1. BePtPdLi (F4̄3m, #216): DFT-PBEsol magnetic moment per atom 0.00 Bohr magnetons per atom
2. ZnCN₂ (I4̄m2, #119), temperature: 300: Boltzmann equation in PET-MAD (on a structure that the potential relaxed and DFT didn't) average phonon thermal conductivity at 300 K from Boltzmann transport with an ML potential 7.60 W m-1 K-1, MLIP-BTE lattice thermal conductivity κL in the best-conducting direction at 300 K 8.60 W m-1 K-1, lowest directional lattice thermal conductivity at 300 K from the Boltzmann transport equation with a machine-learning interatomic potential 5.50 W m-1 K-1, max-to-min anisotropy ratio of the phonon thermal conductivity at 300 K from BTE calculations with a machine-learned force field 1.58, directionally averaged lattice thermal conductivity κL of the isotopically pure crystal at 300 K from the phonon BTE with an ML potential 7.70 W m-1 K-1, mean ratio of phonon linewidth to phonon frequency at 300 K from the Boltzmann equation with MLIP force constants 4.1 %
3. HgZn(SeCN)4 (I-4): DFT-r2SCAN electronic contribution to the dielectric constant from r2SCAN 3.62
4. skutterudite Sn3Ir2Se3 (R-3): DFT-r2SCAN ρ 8.84 g/cm3, energy above the lowest-energy combination of other phases -70 meV per atom, E_coh per atom 4.46 eV atom⁻¹; vs experiment: density = 9.054 g/cm³ (rhombohedral, calculated from X-ray cell)
5. SnRbCsO₃ (C2/c, #15): DFT-r2SCAN magnetic moment per atom 0.00 Bohr magnetons per atom
6. Pb2HgBr6 (P-1): r2SCAN with spin-orbit coupling r2SCAN spin splitting at the valence band maximum 0.000 meV, r2SCAN Rashba coefficient αR at the valence band maximum 0.00 eV Å, CBM spin splitting (r2SCAN) 0.000 meV, Rashba parameter at the conduction band minimum (r2SCAN) 0.00 eV Å, valence-band-edge valley splitting calculated with r²SCAN 0.000 meV
7. Pb2(CO3)(SeO3) (R3m): r2SCAN+rVV10 enthalpy of formation -1.29 eV atom⁻¹
8. SnP₂S₇ (C2, #5): DFT-r2SCAN mean atomic volume 27.9 Å3/atom
9. CaF (P4/nmm, #129): vdW-DF3-opt2 magnetic moment per atom 0.00 Bohr magnetons per atom
10. LaNiAsH (P3m1): phonons alone in r2SCAN, at 300 K mean free path of conduction electrons at 300 K with the r2SCAN meta-GGA 7.7 nm
11. InLiGeS₄ (Pc, #7): r2SCAN+rVV10 enthalpy of formation -0.81 eV atom⁻¹
12. AuPt (P6₃/mmc, #194): DFT-PBEsol minimum eigenvalue of the electron-phonon resistivity tensor ρe-ph at 300 K 5.71 μΩ-cm, resistivity anisotropy ρ_max/ρ_min 1.02, ρph(77 K) from Ziman's resistivity formula 1.13 μΩ-cm, phonon-limited temperature coefficient of resistivity α (300 K) 0.35 % per K, Drude scattering time τ at 300 K 19.2 fs, plasma frequency (PBEsol) 6.67 eV